{"formula": "Cs₂CaSe₂", "sg": "No. 72", "xc": "the study of doping limits (r2SCAN+rVV10, against HSE06's band edges)", "n-type doping limit below the conduction-band bottom [eV]": -0.23, "p-type doping limit above the valence-band top [eV]": 0.15, "lower doping limit [eV]": -0.23}
{"formula": "Tc5Si3", "sg": "I4/mcm", "xc": "GGA-PBEsol", "shear modulus [GPa]": 107, "Young's modulus [GPa]": 286}
{"formula": "CeRuPN", "sg": "No. 129", "xc": "r²SCAN", "volume [Å³/atom]": 16.4}
{"formula": "Sb2TeSe2", "sg": "R3m", "xc": "HSE", "calculated band gap [eV]": 0.68}